formula; symmetry; system; theory; remark; result
substitutional F at the O site in a-InGaZnO with In:Ga:Zn = 4:2:3; -; charge -1, as a fluoride ion, with two electrons trapped near it, with F bonded to Zn at 2.00 Å, Zn at 2.02 Å, Zn at 2.13 Å; r²SCAN; "a learned potential made the glass; in a larger cell the conduction band may take its electrons"; "highest local vibrational mode frequency of the defect (harmonic, frozen host) 383 cm-1; Bader charge of that F -0.80 e"
2H-MoSe2 (P63/mmc) with Cl on 2.08% of the Se sites (6.7×10²⁰ cm⁻³); -; bulk layered crystal, periodic array of neutral dopants, at the undoped r2SCAN+rVV10 lattice, no spin-orbit coupling; TASK on r²SCAN+rVV10 geometries; "not checked against measurements; its carriers are neither clearly free nor bound"; "energy of the conduction valley at 0.25 of the way from K to H relative to the band edge (undoped host) 0.032 eV; depth of the valence valley at K below the valence band edge (undoped host) 0.330 eV; change on doping in the depth of the valence valley at K below the valence band edge -0.004 eV"
gaseous SrCp2; -; name: bis(cyclopentadienyl)strontium; binary-encounter-Bethe (BEB) theory on Hartree-Fock orbitals with an ωB97M-V threshold; not checked against measurements; "peak value of the total electron ionisation cross-section Q_ion 25.6 Å²; position of the maximum in the electron ionisation cross-section 68 eV"
freestanding HfO2 membrane with (101) faces and 5 cation layers, derived from the tetragonal P42/nmc polymorph; -; indexed with a = 3.6 Å, b = 3.6 Å, c = 5.2 Å, coverage of 3 NH3 per 45 Å² on each surface; r²SCAN+rVV10; "the same calculation in HSE06 missed its lab check; it may have no barrier to the lower form; sensitive to the arrangement of H; only metastable; the k-mesh can miss a band edge"; bulk-referenced ionization potential (average of the two surfaces) 5.22 eV
clean TiN(100); -; "reaction RuO4 → RuO3* + O* at a full inhibitor layer of pyridine (bound by pyridine → C5H4N* + ½ H2; 4.5 per nm²), supercell area 1.78 nm², p_gas = 10 Pa"; transition-state theory on optB88-vdW//r²SCAN+rVV10; "not checked against measurements; from a constrained structure, not a true saddle; its electronic state is in doubt; other bonds change too; the adsorbed precursor is ionized, so this holds only at about one per cell; with estimated vibrations"; "log10(net TOF / s⁻¹) at 150 °C, without competing reactions 4.3; log10(net TOF / s⁻¹) at 250 °C, without competing reactions 4.3; log10(net TOF / s⁻¹) at 350 °C, without competing reactions 4.2"
m-Hf0.5Zr0.5O2 (001) slab in vacuum (P21/c, 6 cation layers); -; alternating planes of hafnium and zirconium, uptake of 1 H2O per 27 Å² cell on each face; one-shot HSE06 on r²SCAN+rVV10 orbitals and geometries; "not checked against measurements; sensitive to the arrangement of H; the k-mesh can miss a band edge"; "electron affinity χ referenced to the bulk CBM on the side with the higher vacuum level 2.35 eV; electron affinity χ of the lower-E_vac face, referenced to the bulk conduction band minimum 2.25 eV"
phosphorus interstitial in the subsurface region of RuAl(100) (Al-terminated); -; P coverage of 1.4 atoms/nm², most favorable site 2.15 to 4.3 Å beneath the surface; BEEF-vdW on rescaled rev-vdW-DF2 geometries; "the same calculation in rev-vdW-DF2 missed its lab check on pure metals; metastable, as a structure with a displaced host atom lies over 1 eV lower"; "energy of absorption per P atom from PH3 gas with release of 3/2 H2 gas (negative if exothermic) 2.70 eV; energy relative to the adsorbed state P* 4.07 eV"
aqueous Si-Ge oxidation by CH3CO3H (SiGe cluster model: SiH(SiH3)2-GeH3); -; microsolvated by 3 additional waters, 1 mol/L etchant, concerted oxidation; PBE0-D3(BJ)/SMD//B3LYP-D4; "this method missed its lab check; ωB97M-V's barriers for Ge and SiGe are far above those from measured etch rates"; "Gibbs energy of activation at 25 °C taken as the largest increase from the reactants or any preceding minimum 114.1 kJ mol⁻¹; log₁₀(k_TST/s⁻¹) per bond (25 °C, [etchant] = 1 M) -7.2"
SiC(11-20) (4H polytype, otherwise H-capped); -; "band of the Si-H stretch of SiH bonded to three C (the higher in wavenumber of 2 such; 2 modes per cell) at the reacting site after the step SiH4(g) → SiH3* + H* (at two bonded surface atoms (bare Si and bare C)), 1.1 nm² surface cell"; rev-vdW-DF2; "not checked against measurements; the product may have lower forms"; surface-normal component of the infrared intensity per cell 12 km/mol
an O vacancy near the interface of SiO2 on 4H-SiC(1-100); -; 1.2 Å into the amorphous SiO2 from interface 2, at a site bonded to 2 Si; HSE06; "one site in one model; the defect moves or rebonds away from this site; this method missed its lab check"; "trap energy ET − EV for the 0/-2 transition, with EV of 4H-SiC 2.51 eV; EC − ε(0/-2) of 4H-SiC 0.63 eV; (0/-2) charge transition level above the a-SiO2 VBM 4.97 eV; thermodynamic transition level (0/-2), energy below the conduction band minimum of amorphous SiO2 2.50 eV"
Al7BN8; Cm; C at an interstitial site (C_i), chemically ordered alloy, elemental reservoirs (Δμi = 0 for all species); HSE06; "a lower state may be missing; not checked against measurements"; defect formation energy at the valence band maximum (q = -2) 11.39 eV
gas-phase dissociation Hf(OMe)4(NHMe2) → Hf(OMe)3(NHMe2) + OCH3; -; -; ωB97M-V//ωB97X-D3(BJ); not checked against measurements; D_0 5.16 eV
amorphous SiO2 with 4.1 OH per nm²; -; "reaction O-H* + Ru(tmm)(CO)3 → O-Ru(CO)3(tmm·H)* (Ru(tmm)(CO)3 = tricarbonyl(trimethylenemethane)ruthenium) at a full inhibitor layer of methanesulfonic acid (bound by MeSO3H + OH* → CH3SO3* + H2O; 3.4 per nm²), less one molecule per cell,, 1.45 nm² cell, gas at 10 Pa"; transition-state theory on r²SCAN+rVV10; "not checked against measurements; from a constrained structure, not a true saddle; one patch of a glass that a learned potential made; the product can fall back, so it assumes a further step that takes 1 s; the slab has a lower form; with estimated vibrations"; "log10(net TOF / s⁻¹) at 150 °C, without competing reactions -13.9; log10(net TOF / s⁻¹) at 250 °C, without competing reactions -14.0; log10(net TOF / s⁻¹) at 350 °C, without competing reactions -14.0"
bare a-InGaZnO4 surface; -; C atom (bonded to 3 H and C) of intact adsorbed acetic acid, surface coverage 0.86 nm⁻²; HSE06 ΔSCF on r²SCAN+rVV10 geometries; "its lab check passed, but had no case like this; one small patch, and a learned potential made the glass; at best metastable, as a reacted form is lower"; EB(C 1s) (adsorbate-free surface E_vac = 0, calibrated to one experimental line) 291.23 eV
amorphous ternary oxide containing gallium and zinc in a mole ratio of 5 to 1; -; "O atom (bonded to 2 Ga and 1 Zn; 2.82 Å from the defect) at an O vacancy (charge 0; the missing O was bonded to 3 Ga; nearest metals Ga at 1.5 Å, Ga at 1.9 Å, Ga at 2.5 Å, Ga at 3.1 Å and Ga at 3.5 Å)"; r²SCAN; "such values missed their lab check; a learned potential made the glass"; "electric quadrupole coupling constant C_Q of the O-17 nucleus 5.10 MHz; EFG asymmetry parameter η 0.11"
AlEt3 adsorbed on bare Ge(100), with buckled dimers (p(2×2)); -; coverage 0.78 per nm², reacted: split into AlC4H10 (on Ge) and C2H5 (on Ge), 1 Al-C bond opened; rev-vdW-DF2//r²SCAN+rVV10; "the same calculation in r2SCAN+rVV10 missed its lab check; counts from the monomer, though the vapour can be largely dimers; other products may be lower"; reactive adsorption energy relative to the gas-phase molecule (negative = exothermic) -1.89 eV